crystal, system, method, remark, result
"Si(100)-(2×1), with one NH2 and one H on each dimer, and every NH2 on the same side of the row", "reaction Si-H* + Ru(EtCp)2 → Si-Ru(EtCp)* + EtCpH (Ru(EtCp)2 = bis(ethylcyclopentadienyl)ruthenium) at a full inhibitor layer of butanethiol (bound by BuSH + NH2* → C4H9S* + NH3; 3.4 per nm²), less one molecule per cell,, 1.18 nm² cell", optB88-vdW//r²SCAN+rVV10, not checked against measurements; a spectator ligand has slipped on or left its metal; an unconfirmed saddle; crowded by its periodic images, activation barrier (from the adsorbed state) 2.26 eV
amorphous HfO2 surface bearing 6.7 OH groups per nm², "reaction O-H* + GaCl3 → O-GaCl2* + HCl at a full inhibitor layer of (dimethylamino)trimethylsilane (bound by SiMe3(NMe2) + H* → SiC3H9* + C2H7N; 2.5 per nm²), surface cell area 1.19 nm²", r²SCAN+rVV10, "not checked against measurements; from a constrained structure, not a true saddle; one patch of a glass that a learned potential made; the top may be a constrained point on the way into the layer", "transition-state energy (relative to the separated reactants) -0.38 eV; shift of the transition-state energy by the inhibitor (inhibited less uninhibited surface, each at its best site) 0.83 eV"
bare TiN(100) surface, "reaction MoO2(acac)2 → C10H13MoO6* + H* (by C-H scission, with the H going to the surface's N; MoO2(acac)2 = bis(acetylacetonato)dioxomolybdenum), surface cell area 1.78 nm², p = 10 Pa", transition-state theory on optB88-vdW//r²SCAN+rVV10, "r2SCAN+rVV10 missed its lab check on sticking probabilities; crowded by its periodic images; the adsorbed molecule has a nearly broken bond; the product can fall back, so it assumes a further step that takes 1 s; with estimated vibrations", "log10 of the net rate per site in s⁻¹, ignoring competing reactions (150 °C) -9.2; log10 of the net rate per site in s⁻¹, ignoring competing reactions (250 °C) -7.3; log10 of the net rate per site in s⁻¹, ignoring competing reactions (350 °C) -6.1; log10 of the net rate per site in s⁻¹, ignoring competing reactions (450 °C) -5.1"
(0001)-oriented β-Si3N4 surface functionalized with chlorine at 6.0 atoms/nm² and NH at 6.0 groups/nm², "reaction Cl* + MoF6 → F* + MoF5Cl, surface cell area 1.50 nm²", optB88-vdW//r²SCAN+rVV10, r2SCAN+rVV10 missed its lab check on barriers, activation barrier (from the adsorbed state) 1.73 eV; transition-state energy (relative to the separated reactants) 1.43 eV
clean Ru(0001), "reaction Ru(tmm)(CO)3 → C7H5O3Ru* + H* (by C-H scission; Ru(tmm)(CO)3 = tricarbonyl(trimethylenemethane)ruthenium) at a full inhibitor layer of octylphosphonic acid (bound by OctPO3H2 → PC8H18O3* + ½ H2; 5.7 per nm²), surface cell area 1.57 nm², p = 10 Pa", transition-state theory on r²SCAN+rVV10, "not checked against measurements; an inhibitor lifts off the surface, over an unknown barrier; from a constrained structure, not a true saddle; includes a rearrangement of the surface; the inhibitors move aside, over an unknown barrier; with estimated vibrations", log10 of the prefactor of the reaction from the adsorbed state in s⁻¹ (250 °C) 12.5; log10 of the rate constant of the reaction from the adsorbed state in s⁻¹ (250 °C) -67.9
clean Cu(111), "reaction Cu(hfac)2 → Cu(hfac)* + hfac* (Cu(hfac)2 = bis(hexafluoroacetylacetonato)copper) at a full inhibitor layer of butanethiol (bound by BuSH → C4H9S* + ½ H2; 6.1 per nm²), surface cell area 1.48 nm²", rev-vdW-DF2//r²SCAN+rVV10, "not checked against measurements; a surface atom is drawn up, over an unknown barrier", reaction energy (from the separated reactants to the adsorbed products) 0.78 eV
clean W(110), "reaction Hf(MeCp)2Me(OMe) → C14H19HfO* + H* (by C-H scission; Hf(MeCp)2Me(OMe) = methoxo(methyl)bis(methylcyclopentadienyl)hafnium) at a full inhibitor layer of butanethiol (bound by BuSH → C4H9S* + ½ H2; 6.1 per nm²), surface cell area 1.48 nm²", optB88-vdW//r²SCAN+rVV10, "not checked against measurements; from a constrained structure, not a true saddle", "transition-state energy (relative to the separated reactants) 7.26 eV; activation barrier (from the adsorbed state) 8.02 eV; shift of the transition-state energy by the inhibitor (inhibited less uninhibited surface, each at its best site) 9.49 eV"
clean (111) face of CoSi2 exposing a Si-Co-Si triple layer, "reaction [C6H5N]H* + MoO2Cl2 → [C6H5N]MoOCl2(OH)* at a full inhibitor layer of aniline (bound by aniline → C6H6N* + H*; 3.6 per nm²), surface cell area 1.10 nm²", rev-vdW-DF2//r²SCAN+rVV10, not checked against measurements, reaction energy (from the separated reactants to the adsorbed products) -0.25 eV
amorphous Al2O3 surface bearing 7.2 OH groups per nm², "reaction MoCl5 → MoCl4* + Cl* at a full inhibitor layer of FC6H4NH2 (bound by FC6H4NH2 + OH* → C6H5NF* + H2O; 3.6 per nm²), surface cell area 1.11 nm²", optB88-vdW//r²SCAN+rVV10, not checked against measurements; an unconfirmed saddle; one patch of a glass that a learned potential made; the slab has a lower form, "transition-state energy (relative to the separated reactants) 0.29 eV; shift of the transition-state energy by the inhibitor (inhibited less uninhibited surface, each at its best site) 1.87 eV"
a-WO3 with 4.1 OH/nm² (W native oxide model), "reaction C4H10O3P* + H2 → BuPO3H2 + H* at a full inhibitor layer of butylphosphonic acid (bound by BuPO3H2 + OH* → PC4H10O3* + H2O; 1.4 per nm²), surface cell area 1.46 nm², p = 10 Pa", transition-state theory on r²SCAN+rVV10, this method missed its lab check on layers' densities and losses; a lower path may exist; one patch of a glass that a learned potential made, Arrhenius activation energy of the reaction from the adsorbed state (250 °C) 2.18 eV; log10 of the prefactor of the reaction from the adsorbed state in s⁻¹ (250 °C) 10.5; log10 of the rate constant of the reaction from the adsorbed state in s⁻¹ (250 °C) -10.5; log10 of the reverse rate constant in s⁻¹ (250 °C) 5.9; log10 of the reaction probability per collision (250 °C) -23.8
bare Cu(111) versus amorphous HfO2 with 6.7 F per nm², "initial uptake of HfCl4 with no inhibitor, precursor at 10 Pa", transition-state theory on r²SCAN+rVV10 (no better than guessing on published processes), "this method missed its lab check on sticking probabilities; first steps on ideal surfaces, not a film's selectivity; one patch of a glass that a learned potential made; the limits are for a further step that takes 1 s or no time; the slab has a lower form; this approach missed its lab check on selectivity; uptake on fluorinated HfO2 may be too high", lower limit of log10 of the uptake rate on Cu(111) over that on fluorinated HfO2 (150 °C) -3.0; lower limit of log10 of the uptake rate on Cu(111) over that on fluorinated HfO2 (250 °C) -5.5; lower limit of log10 of the uptake rate on Cu(111) over that on fluorinated HfO2 (350 °C) -7.2; upper limit of log10 of the uptake rate on Cu(111) over that on fluorinated HfO2 (150 °C) 0.0; upper limit of log10 of the uptake rate on Cu(111) over that on fluorinated HfO2 (250 °C) 0.0; upper limit of log10 of the uptake rate on Cu(111) over that on fluorinated HfO2 (350 °C) 2.5
clean Pt(111), "reaction Ru(tmm)(CO)3 → Ru(tmm)(CO)2* + CO* (Ru(tmm)(CO)3 = tricarbonyl(trimethylenemethane)ruthenium) at a full inhibitor layer of acetic acid (bound by AcOH → C2H3O2* + ½ H2; 7.2 per nm²), surface cell area 1.67 nm², p = 10 Pa", transition-state theory on rev-vdW-DF2//r²SCAN+rVV10, "not checked against measurements; from a constrained structure, not a true saddle; the final products' energy is unknown; the inhibitors move aside, over an unknown barrier; with estimated vibrations", "log10 of the net rate per site in s⁻¹, ignoring competing reactions (150 °C) -46.8; log10 of the net rate per site in s⁻¹, ignoring competing reactions (250 °C) -38.3; log10 of the net rate per site in s⁻¹, ignoring competing reactions (350 °C) -32.4"